Computed values

PBE predicts that neutral sulfur on the selenium site (S_Se) (next to 4 Zn) in ordered Hg0.5Zn0.5S0.5Se0.5 (#156) (supercell size: 32 atoms, reference: pure elements) (remark: doubtful: it includes the strain energy of another functional's geometry) has a defect formation enthalpy ΔHf of -0.5 eV.
r²SCAN gives neutral tantalum on the aluminum site (Ta_Al) (site 1 of 6) in ordered TiTa0.5Nb0.5Al6 (#47) (supercell size: 32 atoms, reference: pure elements) a defect formation enthalpy ΔHf of 0.9 eV.
PET-MAD-S 1.6 (machine-learned potential) predicts that a neutral Al-on-In antisite (6-fold site) in In2GaAlO6 (Cm) (30-atom cell, from the pure elements) has a defect formation enthalpy ΔHf of -3.3 eV.
SevenNet-0+D3(BJ) (machine-learned potential) predicts that neutral phosphorus on the indium site (P_In) in NaSrIn3P4 (#215) (supercell size: 36 atoms, reference: pure elements) has a defect formation enthalpy ΔHf of 0.8 eV.